{"compound": "(110)-oriented tetragonal Ga5FeRu4 surface", "space_group": "#123", "system": "thickness t = 8.4 Å", "method": "r2SCAN", "magnetization M [Bohr magnetons per atom]": 0.4}
{"compound": "(001)-oriented tetragonal Ni4Co4Fe surface", "space_group": "#139", "system": "thickness t = 6.9 Å", "method": "PBEsol", "magnetization M [Bohr magnetons per atom]": 1.4}
{"compound": "(010)-oriented orthorhombic CoFe2Mn3 surface", "space_group": "#35", "system": "thickness t = 7.9 Å", "method": "PBEsol", "remark": "doubtful", "magnetization M [Bohr magnetons per atom]": 1.5}
{"compound": "(110)-oriented orthorhombic AgUCsSe3 surface", "space_group": "#63", "system": "thickness t = 8.1 Å", "method": "r2SCAN", "magnetization M [Bohr magnetons per atom]": 0.3}
{"compound": "PtCo3Si2", "space_group": "Pmc21", "method": "PBEsol", "magnetization M [Bohr magnetons per atom]": 0.2}
{"compound": "(0001)-oriented rhombohedral Co3Nb surface", "space_group": "#166", "system": "thickness t = 20.5 Å", "method": "r2SCAN", "magnetization M [Bohr magnetons per atom]": 0.5}
{"compound": "(110)-oriented monoclinic VNiO4 surface", "space_group": "#15", "system": "thickness t = 13.6 Å", "method": "r2SCAN", "remark": "doubtful: the run may have ended in a false, metastable or unconverged electronic or spin state", "magnetization M [Bohr magnetons per atom]": 0.2}
{"compound": "Mn2CoCuZn4", "space_group": "Pmmm", "method": "PBEsol", "magnetization M [Bohr magnetons per atom]": 0.8}
{"compound": "EuIn2", "space_group": "Imma", "method": "PBEsol", "magnetization M [Bohr magnetons per atom]": 2.4}
{"compound": "RhIr8", "system": "(100) thin film, ~8 Å thick ({110} of the parent cubic lattice), outermost Ir replaced by Co", "method": "PBEsol", "magnetization M [Bohr magnetons per atom]": 0.8}
{"compound": "(110)-oriented cubic GaAu2Mn surface", "space_group": "#225", "system": "thickness t = 4.5 Å", "method": "WC", "magnetization M [Bohr magnetons per atom]": 1.1}
{"compound": "(100)-oriented tetragonal Fe2YGe2 surface", "space_group": "#139", "system": "thickness t = 5.9 Å", "method": "HSE06", "magnetization M [Bohr magnetons per atom]": 1.0}